| Formula | Space group | Method | Calculated band gap with spin-orbit coupling [eV] |
|---|---|---|---|
| LaIrI | P-3m1 | r2SCAN+rVV10 | 0.00 |
| Sn7AuHf10 | P-31m | r²SCAN | 0.00 |
| HfRh3Zn2 | P-3m1 | r²SCAN | 0.00 |
| SnCuLu | P63mc | HSE | 0.00 |
| SnPd2Si | Pmn21 | r²SCAN | 0.00 |
| AlAuTe | C2/m | r2SCAN+rVV10 | 0.00 |
| InPt2Pd3 | P21/m | r²SCAN | 0.00 |
| Au4La2Ge3Sb | P-4m2 | r²SCAN | 0.00 |
| Pt2Ni5Fe2 | C2/m | r²SCAN | 0.00 |
| IrFe3Sc2 | R-3m | r²SCAN | 0.00 |
| Au3Mg4Ge | P4/mmm | r²SCAN | 0.00 |
| La3RhPt2Sn3 | P-62m | r²SCAN | 0.00 |
| InAu4La | F-43m | HSE | 0.00 |
| AlAgPdHf | F-43m | r²SCAN | 0.00 |
| La4IrSi | P21/m | r²SCAN | 0.00 |
| Ti5Si2Bi2 | Cmce | r²SCAN | 0.00 |
| Nb4Ta3Ti | P4/mmm | r²SCAN | 0.00 |
| AuCu4Pd3 | P4/mmm | r²SCAN | 0.00 |
| Hf2RuGe2 | P4/mbm | r²SCAN | 0.00 |
| Ir9FeW2 | P4/mmm | r²SCAN | 0.00 |
| TlCs2F6 | Fm-3m | r²SCAN | 0.00 |
| Zn2Au8Y | C2/m | r²SCAN | 0.00 |
| SnTe5 | P2/m | HSE | 0.00 |
| CuPtPdMn | F-43m | r²SCAN | 0.00 |
| HfV2Mo | Immm | r²SCAN | 0.00 |
| Bi4PtPd3Sr2 | P-4m2 | HSE | 0.00 |
| In2Sb3 | R-3m | r2SCAN+rVV10 | 0.00 |
| AuHfSc2N | P4/mmm | r²SCAN | 0.00 |
| ThAsS | P4/nmm | HSE | 0.00 |
| Ti3PtGa2 | P4/mmm | r²SCAN | 0.00 |
| Al9HfY2 | P4/mmm | r²SCAN | 0.00 |
| Ni7GeSb2 | I4/mmm | r²SCAN | 0.00 |